Computed values

Within r2SCAN, Ta replacing Co in cubic CoSi (P2₁3) (remark: not checked against measurements; it's magnetic in only some functionals) is found to have a formation energy relative to that of Ta's most stable site (extreme Co-rich limit, where a native defect costs no energy) of 3.20 eV, a formation energy relative to that of Ta's most stable site (extreme Si-rich limit, where a native defect costs no energy) of 0.00 eV and a formation energy relative to that of Ta's most stable site (chemical potentials midway between their two extremes) of 1.52 eV. Ta replacing Si in orthorhombic TiSi₂ (Fddd) (a < b < c) was studied in PBEsol (remark: not checked against measurements), where its formation energy relative to that of Ta's most stable site (extreme Ti-rich limit, where a native defect costs no energy) equals 0.52 eV, its formation energy relative to that of Ta's most stable site (extreme Si-rich limit, where a native defect costs no energy) equals 5.81 eV and its formation energy relative to that of Ta's most stable site (chemical potentials midway between their two extremes) equals 3.17 eV.